Computed values

## HoMn6Ge6 in P6/mmm
r2SCAN results
E_f: -0.29 eV/atom

## Li₆ZnPb in R3̄m
r²SCAN+rVV10 results
E_f: -0.23 eV/atom

## Zr₆₃Ga in Im3̄m, spin-restricted
r2SCAN results
E_f: 0.09 eV/atom

## YB in R3̄m
r²SCAN+rVV10 results
E_f: -0.43 eV/atom

## Ge₃Se₂S in Pnma
HSE06+D3 results
E_f: -0.28 eV/atom

## Ca4Al6O13 in I-43m
r2SCAN results
E_f: -3.30 eV/atom

## BeO in P4₂/mnm
r2SCAN results
E_f: -2.96 eV/atom
experiment: BeO (P63mc): formation enthalpy -611 kJ/mol, or -3.17 eV/atom (from combustion enthalpy of the element)

## TiCu3Ag in Pnma, no spin
r2SCAN results
E_f: 0.01 eV/atom

## Fe₇Al₁₂ in P1̄
r2SCAN results
E_f: -0.23 eV/atom

## Ti₄V₂Ge₅ in Ibam
r2SCAN results
E_f: -0.65 eV/atom

## UZrC2 in R-3m
PBEsol results
E_f: -0.52 eV/atom

## La₂Mo₂O₉ in P1
r²SCAN+rVV10 results
E_f: -2.91 eV/atom

## Pt₅Ag₆ in C2/m
r2SCAN results
E_f: -0.03 eV/atom

## Y₂IrGa₈ in P4/mmm
r2SCAN results
E_f: -0.58 eV/atom

## LaPd₄In₂ in I4/mmm
r2SCAN results
E_f: -0.76 eV/atom

## Pr₄SbSe₃ in Cmmm
r²SCAN+rVV10 results
E_f: -1.96 eV/atom

## Ca₁₁Sn(O₂)₆F₁₂ in P1
r2SCAN results
E_f: -3.04 eV/atom

## Ca₂PbSi₃O₉ in P1̄
r2SCAN results
E_f: -2.98 eV/atom

## CaMg₇Hg₈O₁₆ in C2/m
B3LYP results
E_f: -1.63 eV/atom

## MgPd₁₄Pt in P4/mmm
r2SCAN results
E_f: -0.14 eV/atom

## Ca₂MgP₂ in Cmc2₁
r2SCAN results
E_f: -1.25 eV/atom

## CrZr₃S₈ in R3̄m
r²SCAN+rVV10 results
E_f: -1.47 eV/atom

## BaHgSe₂ in Pmc2₁
r2SCAN results
E_f: -1.37 eV/atom

## Li₂Pb₂S₃ in R3̄m
HSE06+D3 results
E_f: -0.98 eV/atom

## Y₁₆Bi₁₅MnO₄₈ in P1
r2SCAN results
E_f: -2.54 eV/atom

## half-Heusler TmNiSb
r2SCAN results
E_f: -1.02 eV/atom

## KNbN2 in Pbca
r2SCAN results
E_f: -1.01 eV/atom

## Sc₄TiCo₅ in P4/mmm
r²SCAN+rVV10 results
E_f: -0.32 eV/atom

## Co₈SbO₄(PO₄)₃F₄ in P1
r²SCAN+U results
E_f: -1.96 eV/atom

## La₂MgHfO₆ in R3̄
HSE06 results
E_f: -3.43 eV/atom

## TbPdIn in P6̄2m
r2SCAN results
E_f: -0.92 eV/atom

## Ca2Cd2Bi3 in C2/m
r²SCAN+rVV10 results
E_f: -0.58 eV/atom